According to hybrid DFT (HSE06), tetragonal Ir4Ru [I4/m] has a calculated band gap of 0.00 eV.
At the HSE03 level, trigonal BeS [P-3m1] shows a calculated smallest direct gap of 5.531 eV.
At the hybrid DFT (HSE06) level, tetragonal LiZnPO4 [I-4] shows a calculated smallest direct gap of 7.058 eV and a hole mass (harmonic mean over directions) of 2.708 m_e.
According to HSE06+D3, hexagonal BCl3 [P6_3/m] (at 3 GPa) has a change in volume of -24.97 %.